DFT results

* pristine Pt(111) surface, reaction F* + H* → HF (ligand's removal by adsorbed hydrogen; following HF → F* + H*), 1.07 nm² supercell: r2SCAN+rVV10 (remark: its electronic state is in doubt) transition-state interatomic distance of the H–F bond made in the reaction 1.44 Å, length of the shortest of 3 scissile H–Pt bonds in the TS geometry 1.65 Å, TS bond length r(H–Pt), longest of 3 bonds broken in the reaction 3.67 Å, TS bond length of the F–Pt bond that is cleaved 2.08 Å, lower bound on ν_imag at the transition state 585 cm⁻¹
* β-silicon nitride, Ir at an interstitial site (Ir_i), charge -2, spin 1/2, about C3h symmetry, nucleus: Si with 4 N at 1.78 to 1.86 Å and 1 Ir at 2.45 Å, 2.45 Å from the atom with the most spin, mean of 3 alike: PBEsol on HSE06 geometries (remark: this charge is never the stable one; the isotropic part lacks core polarization) ²⁹Si Fermi contact term -2.32 MHz, A_dip(²⁹Si) (A∥ = A_iso + 2A_dip) -3.67 MHz
* the reaction HCOOH* → CHOH* + O* on Mo(321) precovered with 10.8 F per nm², 1.11 nm² cell: rev-vdW-DF2 (remark: this method missed its lab check on clean surfaces' barriers; any barrier to entering the layer is left out) transition-state energy referenced to the vapour-phase reactant -0.34 eV
* monoclinic zirconia [P21/c, #14], F-F pair (F_O–F_i), charge +1, spin 1/2, on the O site with 3 Zr at a mean 2.09 Å, about C1 symmetry, nucleus: Zr with 7 O at 2.06 to 2.27 Å, 2.16 Å from the atom with the most spin: r2SCAN on HSE06 geometries (remark: the isotropic part lacks core polarization; in a test radical the isotropic part was over 25% off the all-electron value) axial hyperfine parameter b of ⁹¹Zr (defined by A∥ = a + 2b) -0.55 MHz
* cubic BaSnO3 (barium stannate) [Pm-3m, #221], cubic perovskite, uniaxial tension along [111], lateral stresses relaxed: PBEsol (remark: the same calculation in r2SCAN missed its lab check; in r2SCAN an instability sets in before the peak) ideal tensile strength σ_ideal at the first Cauchy stress maximum 35.2 GPa
* fcc Rh Σ5 (001) twist grain boundary containing Ge, one solute per 0.72 nm² of boundary area: RPBE (remark: only its sign in r2SCAN was checked against measurements) change in Griffith work of interfacial separation per solute atom (Rice-Wang, negative if embrittling), solute kept at the site where cleavage finds it -0.37 eV
* clean aluminum (111) surface, ordered monolayer of the alcohol C18H38O (R-OH → RO* + ½ H2, R = octadecyl), 4.84 molecules per square nanometre, with 1 in the computational cell: optB88-vdW on rev-vdW-DF2 geometries (remark: not checked against measurements; a thicker slab binds a little more weakly) energy of reaction per attached molecule starting from the unfunctionalised substrate and the gas (negative if downhill) -3.31 eV
* Si(100)-(2×1), with one Br on each dimer atom, one impact of a neutral 15 eV Ar atom, incident along the normal, aimed at a point 0.1 Å from the middle of the widest gap between the top atoms, on a line that passes 1.90 Å from Si 1.2 Å below the top and 0.15 Å from Si 2.5 Å below the top, slab at 0 K: r2SCAN molecular dynamics (remark: the total energy wasn't well conserved; one trajectory, not a mean) final kinetic energy of the remaining atoms after 784 fs 4.56 eV, final ΔE_pot (t = 784 fs) 3.28 eV, energy dissipated by the damping representing the surrounding solid by the end of the 784 fs run 6.87 eV
* amorphous In-Ga oxide (In:Ga = 3:1), O atom (bonded to 3 In; 3.17 Å from the defect) at an O vacancy holding one H (charge +1; as H on metal; the missing O was bonded to 3 In and 1 Ga; nearest metals In at 2.0 Å, In at 2.1 Å, Ga at 2.1 Å, In at 2.7 Å and Ga at 3.7 Å): LAK on r2SCAN geometries (remark: such values missed their lab check; a learned potential made the glass) ¹⁷O NMR quadrupolar coupling parameter C_Q 3.32 MHz
* pristine (010) facet of β-phase Ga2O3, O atom (bonded to H and C, and to Ga of the surface; donating an H bond to O) of intact adsorbed hexafluoroacetylacetone (enol), areal coverage of 0.73 per square nanometer: PBEsol ΔSCF on r2SCAN+rVV10 geometries (remark: its lab check passed, but had no case like this; the surface is metastable, as it has a lower form; at best metastable, as a reacted form is lower; a bond of the surface opens) EB(O 1s) (adsorbate-free surface E_vac = 0, calibrated to one experimental line) 539.47 eV, EB(O 1s) − EB(substrate O 1s) 3.05 eV
* α-quartz silica, C-Li pair (C_O–Li_i), charge 0, spin 1/2, about C1 symmetry, nucleus: Si with 3 O at 1.60 to 1.66 Å and 1 C at 1.86 Å, part of the defect, 1.86 Å from the atom with the most spin: HSE06 (remark: the isotropic part lacks core polarization) ²⁹Si Fermi contact term 42.5 MHz, A_dip(²⁹Si) (A∥ = A_iso + 2A_dip) -1.24 MHz
* B4 ZnO with 8.33% S occupancy of the anion site, mechanically free, Zn48O44S4 cell, lowest of the unconstrained pathways found for reversing the polarization of 48 formula units: r2SCAN (remark: not checked against measurements) activation barrier for ferroelectric switching 61.6 meV per formula unit
* m-hafnium oxide, Sn-Li pair (Sn_Hf–Li_i), charge 0, spin 1/2, about C1 symmetry, nucleus: Hf with 7 O at 2.03 to 2.27 Å, 3.94 Å from the atom with the most spin: PBEsol on HSE06 geometries (remark: this charge is never the stable one) spin-up minus spin-down electron count in the atom's Voronoi cell 0.014 electrons
* hexagonal Pd2Si (palladium silicide) [P-62m, #189], Co at an interstitial site (Co_i): RPBE on r2SCAN geometries (remark: not checked against measurements) Co defect formation energy (reference: elemental bulk Co) 0.98 eV
* amorphous In-Ga-Zn oxide (In:Ga:Zn = 4:1:1), O atom (bonded to 4 In; to 3 In without the defect; 3.01 Å from the defect) at an O vacancy holding one H (charge +1; as H on metal; the missing O was bonded to 4 In; nearest metals In at 2.1 Å, In at 2.2 Å, In at 2.3 Å, In at 2.8 Å and In at 3.8 Å): HSE06 on r2SCAN geometries (remark: such values missed their lab check; a learned potential made the glass) ¹⁷O NMR quadrupolar coupling parameter C_Q 3.14 MHz
* reaction Ni(dmap)* → Ni* + dmap* on Al-terminated NiAl(100), dmap: 1-dimethylamino-2-propoxide: harmonic transition-state theory on r2SCAN+rVV10//rev-vdW-DF2 (remark: the same calculation in rev-vdW-DF2 missed its lab check on barriers) log₁₀ of the forward rate constant kf (s⁻¹) at 200 °C 5.6, log₁₀ of the forward rate constant kf (s⁻¹) at 300 °C 7.0, log₁₀ of the forward rate constant kf (s⁻¹) at 400 °C 7.9, log10(k_rev/s⁻¹) at 300 °C, per site at unit coverages 9.6